{"compound": "Y5ZrSb6", "space_group": "C2/m", "method": "r2SCAN+SOC", "remark": "doubtful: it includes the strain energy of another functional's geometry", "formation energy from the elements [eV/atom]": -1.3}